First-principles data

K/Nb co-doped perovskite BaTiO3 (1 K_Ba + 1 Nb_Ti per 8 f.u.), one fully relaxed SQS supercell, Cm symmetry, a_pc ≤ b_pc ≤ c_pc; GGA-PBEsol (remark: not checked against measurements; the cell is polar, so this may be a frozen ferroelectric's response; includes local shifts around the defects); P_ion (formal charges): 21.4 μC/cm²
amorphous indium-gallium oxide (3:1 In:Ga), O atom (bonded to 3 In and 1 Ga; 3.09 Å from the defect) at interstitial H (charge +1; as a hydroxyl; nearest metals Ga at 2.4 Å, In at 2.6 Å, In at 2.7 Å, In at 2.9 Å and In at 3.1 Å); r²SCAN (remark: such values missed their lab check; a learned potential made the glass); electric quadrupole coupling constant C_Q of the O-17 nucleus: 1.44 MHz; EFG tensor asymmetry: 0.59
surface-fluorinated monoclinic ZrO2(-111) (F coverage: 18.0 atoms/nm²), reaction Zr(dmae)2* + 2 F* → Zr vacancy + ZrF2(dmae)2(g) (dmae = 2-dimethylaminoethoxide) at a top Zr atom (originally bonded to 6 F; already out on the surface, 6.4 Å from its lattice site), reconstructed surface, 1.33 nm² cell; RPBE//r2SCAN+rVV10 (remark: not checked against measurements; includes a rearrangement of the surface; the surface has many rebuilt forms, and lower ones may exist; the surface is metastable, as it has a lower form); energy to desorb the etch product: -0.09 eV
a single Co adatom on Ir(111) with a quarter monolayer of Cl; GGA-PBEsol (remark: it has partly or wholly broken a bond of the surface; the added element's arrangement is assumed); nearest-neighbor Cl distance at the saddle point of the minimum-barrier hop: 2.09 Å; height h at the TS of the most favorable hop, above the top atom of the clean surface: 0.20 Å; Bader partial charge at the lowest-barrier hop's transition state: 0.83 e; magnitude of the Hirshfeld atomic spin population N↑ − N↓ of the adatom at the easiest hop's saddle point: 2.06 Bohr magnetons
a free-standing (001) film of 8 cation layers cut from polar orthorhombic (Pca21) ZrO2, polar axis c, with 2 H2O taken up on each face per 27 Å² cell, faces named by its polarization as cut; r2SCAN+rVV10 (remark: not checked against measurements; the film left that phase as it relaxed, and what it became depends on the search; sensitive to the arrangement of H); E_vac(P+ face) − E_vac(P− face): 0.00 eV
rhombohedral molybdenum disulfide, aluminum on the molybdenum site (Al(Mo)); HSE (remark: a charge may not be stable; not checked against measurements); (-2/-3) thermodynamic transition level below the conduction band edge: 0.13 eV
SiO2 on Si3N4, N atom (bonded to 2 Si at 1.72 to 1.77 Å and 1 Sb at 2.18 Å; bonded to the added Sb; 5.1 Å into the amorphous Si3N4 from the other interface) at a Si dangling bond (backed by three N) with Sb in place of the Si (charge 0; 6.6 Å into the amorphous Si3N4 from the interface) in a stack; PBEsol ΔSCF on HSE06 geometries (remark: atoms' shifts narrowly missed their lab check; one small model of the interface); N 1s binding energy shift relative to the average inside the defect-free amorphous Si3N4: -0.31 eV; N 1s core-level shift in the initial-state approximation, relative to the average for atoms inside the amorphous Si3N4 in the absence of the defect: 0.15 eV; core-hole screening part of the nitrogen 1s XPS peak shift from the mean position inside the defect-free amorphous Si3N4 layer: -0.46 eV
single W adatom on Pt-substituted Ta(110) (Pt in 1/4 of the top layer); transition-state theory on PBEsol with r2SCAN+rVV10's prefactor (remark: not checked against measurements; the added element's arrangement is assumed; the prefactor is assumed, and may be tenfold off); site-exchange rate per path with a top-layer atom, 25 °C: 1.4e-08 s⁻¹; site-exchange rate per path with a top-layer atom, 100 °C: 0.00018 s⁻¹; site-exchange rate per path with a top-layer atom, 250 °C: 8.9 s⁻¹; site-exchange rate per path with a top-layer atom, 400 °C: 3600 s⁻¹
bilayer heterojunction with a GaSe top layer and a polar CuBiP2Se6 bottom layer, √3×√3 GaSe on the Cu side of the 1×1 polar layer, rotated 30°, polar layer strained to match and polarized toward the interface; optB86b-vdW (remark: not checked against measurements); valence band edge E_v relative to the vacuum above the top surface: -5.630 eV; conduction band minimum relative to the top vacuum level: -4.443 eV
InGaZnO4 in a low-density amorphous state at 5.53 g/cm³, O atom (bonded to 1 Ga and 3 Zn; 3.76 Å from the defect) at interstitial H (charge +1; as a hydroxyl; nearest metals Ga at 2.3 Å, Zn at 2.4 Å, Zn at 2.5 Å, Zn at 2.5 Å and Ga at 2.9 Å); HSE06 on r2SCAN geometries (remark: such values missed their lab check; a learned potential made the glass); electric quadrupole coupling constant C_Q of the O-17 nucleus: 2.54 MHz
gas-phase abstraction Ru(Me-amd)2(CO)2 + OH → Ru(CH3NC(CH2)NCH3)(Me-amd)(CO)2 + H2O, Me-amd: N,N'-dimethylacetamidinate; ωB97M-V//ωB97X-D3(BJ) (remark: this method missed its lab check on transition metals' reaction enthalpies); enthalpy of reaction at 298 K: -88.4 kJ mol⁻¹; molar Gibbs energy change on reaction at 100 °C and a pressure of 1 bar: -90.5 kJ mol⁻¹; molar Gibbs energy change on reaction at 200 °C and a pressure of 1 bar: -91.6 kJ mol⁻¹; molar Gibbs energy change on reaction at 300 °C and a pressure of 1 bar: -92.9 kJ mol⁻¹; molar Gibbs energy change on reaction at 400 °C and a pressure of 1 bar: -94.3 kJ mol⁻¹
Ta impurity in the (111) Σ7 twist grain boundary of FCC Cu, on the most open Cu site of the GB, 1 solute/1.16 nm²; r²SCAN (remark: this method missed its lab check); segregation energy ΔE_seg from a bulk Cu substitutional site (negative if bound): -0.34 eV
otherwise H-covered Si(111), band of the Si-H stretch of SiH bonded to three Si (2 modes per cell) beside the reacting site before the step B2H6(g) → BH3* + BH3(g) (at two neighbouring top atoms (bare Si and bare Si)), 1.2 nm² cell; GGA-PBEsol; intensity-weighted mean harmonic frequency: 2090 cm^-1
gas-phase proton-transfer reaction Pt(OH)F5 + H2O → Pt(OH)2F4 + HF; transition-state theory with Eckart tunneling on ωB97M-V//ωB97X-D3(BJ) (remark: this method missed its lab check on rates; strong spin-orbit coupling is left out); log10 k_HPL at 100 °C (k in cm³/molecule/s): -15.6; log10 k_HPL at 200 °C (k in cm³/molecule/s): -14.9; log10 k_HPL at 300 °C (k in cm³/molecule/s): -14.5; log10 k_HPL at 400 °C (k in cm³/molecule/s): -14.1
ferroelectric o-phase (Pca21) ZrO2 (001) layer between two grounded Mo (110) contacts, 8 cation planes thick, bcc Mo strained to fit the film, abrupt single-domain model, polarization counted from cubic fluorite, polarized from bottom to top, with one O moved from the film's outermost layer into the electrode at the bottom interface, one per 80 Å², neutral cell, planes counted from the interface that the polarization points away from; r2SCAN+rVV10 (remark: not checked against measurements); ΔE_band relative to E_F at cation plane no. 1 (defective − defect-free): 0.07 eV; ΔE_band relative to E_F at cation plane no. 2 (defective − defect-free): 0.02 eV; ΔE_band relative to E_F at cation plane no. 3 (defective − defect-free): 0.02 eV; ΔE_band relative to E_F at cation plane no. 4 (defective − defect-free): 0.02 eV; ΔE_band relative to E_F at cation plane no. 5 (defective − defect-free): 0.01 eV; ΔE_band relative to E_F at cation plane no. 6 (defective − defect-free): 0.00 eV
one incorporated water molecule, molecular or as an OH pair, in amorphous Ga-Zn-O with atomic ratio Ga:Zn = 5:1, at a site beside a void where it rests at charge 0 as a whole molecule, with O bonded to Ga at 2.14 Å, Fermi level at the conduction band minimum, against water vapour; HISS (remark: a learned potential made the glass; not checked against measurements, and a related check on crystals missed; without dispersion; one site in one model); defect formation energy E^f[X^q] for q = 0: -0.17 eV